Calculated properties

According to r2SCAN+D4, HfNI (Pmmn) has a calculated density of 7.32 g/cm3 and an energy relative to competing phases of -123 meV atom⁻¹. According to r²SCAN, ScZn$_{2}$Mg$_{6}$LiO$_{10}$ (C2/m, no. 12) has a calculated density of 4.27 g/cm3, an energy relative to competing phases of 30 meV atom⁻¹ and a cohesive energy E$_{c}$ of 5.09 eV/atom. At the r²SCAN level, InNiY$_{2}$ (Pmc2$_{1}$, no. 26) shows a calculated density of 6.06 g/cm3, an energy relative to competing phases of 76 meV atom⁻¹, a cohesive energy E$_{c}$ of 4.28 eV/atom and a DOS at E$_{F}$ of 0.43 per eV per atom. At the r²SCAN level, Na2SrCuH5 (I4/mcm) shows a calculated density of 3.05 g/cm3, an energy relative to competing phases of -24 meV atom⁻¹ and a cohesive energy E$_{c}$ of 2.56 eV/atom. According to r²SCAN, GdHoAl6 (P-6m2) has a calculated density of 5.15 g/cm3, an energy relative to competing phases of 3 meV atom⁻¹ and a DOS at E$_{F}$ of 0.32 per eV per atom. At the r2SCAN+rVV10 level, BiCl$_{3}$ (Cmcm, no. 63) shows a calculated density of 5.24 g/cm3 and a cohesive energy E$_{c}$ of 2.85 eV/atom. In the lab, BiCl3 (Pna21) shows a cohesive energy of 951.2 kJ/mol (298.15 K, enthalpy of atomisation at 298 K). In the lab, BiCl3 (phase not stated) shows a density of 4.75 g/cm³ (298 K). According to PBEsol, Ru$_{2}$ZrEr (P4/mmm, no. 123) has a calculated density of 10.89 g/cm3 and a DOS at E$_{F}$ of 0.36 per eV per atom. At the r2SCAN+rVV10 level, ScOBr (Pmmn, no. 59) shows a calculated density of 3.87 g/cm3 and a cohesive energy E$_{c}$ of 5.93 eV/atom. At the r²SCAN level, Co$_{2}$PrAs$_{2}$ (I4/mmm, no. 139) shows a calculated density of 8.10 g/cm3, an energy relative to competing phases of 58 meV atom⁻¹ and a DOS at E$_{F}$ of 0.42 per eV per atom. At the r²SCAN level, BaNa$_{4}$O$_{3}$ (C2/m, no. 12) shows a calculated density of 3.61 g/cm3, an energy relative to competing phases of 50 meV atom⁻¹ and a cohesive energy E$_{c}$ of 3.51 eV/atom. According to r2SCAN+rVV10, PbCs$_{2}$O$_{2}$ (P2$_{1}$/c, no. 14) has a calculated density of 6.10 g/cm3, an energy relative to competing phases of 26 meV atom⁻¹ and a cohesive energy E$_{c}$ of 3.48 eV/atom. At the r²SCAN level, wolframite-type WZnO$_{4}$ shows a calculated density of 7.91 g/cm3, an energy relative to competing phases of -54 meV atom⁻¹ and a cohesive energy E$_{c}$ of 5.61 eV/atom. In experiments on it, the density is 7.8 g/cm³ (experimental density).